Computed values

Ba3Zn2Ga3 (space group C2/m); r²SCAN; elastic constant (C11) 55.1 GPa; elastic constant (C12) 18.2 GPa; elastic constant (C13) 19.0 GPa; elastic constant (C22) 83.3 GPa; elastic constant (C23) 13.8 GPa; elastic constant (C33) 49.8 GPa
K₂S (space group P6₃/mmc, no. 194); r2SCAN+rVV10; hole mass (in the ab plane) 1.7 m_e; hole mass (along c) 0.47 m_e
Ni5Zn2Si (space group I4/mmm); r²SCAN; electrons per atom (filled shells, Ni 3d) 9.0; band centre from the Fermi level (filled shells, Ni 3d) -2.03 eV; electrons per atom (filled shells, Zn 3d) 10; band centre from the Fermi level (filled shells, Zn 3d) -7.61 eV; electrons per atom (filled shells, Si 3p) 3.1; band centre from the Fermi level (filled shells, Si 3p) -5.03 eV
CaBi₂NpO₈ (space group Cmmm, no. 65); r²SCAN; plasma frequency 1.34 eV; rms Fermi velocity 2.63 ×10⁵ m/s; resistivity times mean free path 86.0 ×10⁻¹⁶ Ω m²; lowest plasma frequency 0.70 eV; highest plasma frequency 2.04 eV; resistivity times mean free path along best axis 42.6 ×10⁻¹⁶ Ω m²
ScHf₂Rh₃ (space group P4/mmm, no. 123); r²SCAN; quadrupole coupling size (Hf) 108 MHz; highest NQR line (Hf) 23.1 MHz
InGa₆Al (space group P4/mmm, no. 123); r²SCAN; unscreened plasma energy of free electrons 10.29 eV; least unscreened plasma energy over polarisations 10.08 eV; lowest plasmon 13.38 eV; plasmonic quality −ε1/ε2 at 633 nm 2.9; sunlight absorbed by an opaque piece 8 %; daylight through a 10 nm film 8 %
NdCo₁₂B₆ (space group R3̄m, no. 166); r²SCAN; site moments without 4f moments (Nd) -0.09 μB; site moments without 4f moments (B) -0.07 μB
PtAuGa4 (space group P4/mmm); r²SCAN; mean Bader charge (Pt) -1.40 e; mean Bader charge (Au) -1.17 e; mean Bader charge (Ga) 0.64 e
Y₈BTe₄S₃ (space group R3̄m, no. 166); r2SCAN+rVV10; mean Bader charge (Y) 1.69 e; mean Bader charge (B) -2.58 e; mean Bader charge (Te) -1.42 e; mean Bader charge (S) -1.74 e
Rb₂Tl₂Se₃ (space group C2/m, no. 12); HSE06; calculated band gap 0.7 eV
Rb₃(O₂)₂F (space group Immm, no. 71); r²SCAN; hole mass (along b) 4.4 m_e; hole mass (along a) 16 m_e; hole mass (along c) 22 m_e
Mg₃Pd₄As (space group R3̄m, no. 166); r²SCAN (remark: metallic, and in good metals electrons carry most of the heat); bulk over shear modulus 3.91; longitudinal sound speed 4.47 km/s; transverse sound speed 1.95 km/s; mean sound speed 2.21 km/s; Debye temperature 263 K; minimum lattice thermal conductivity 0.75 W/(m K)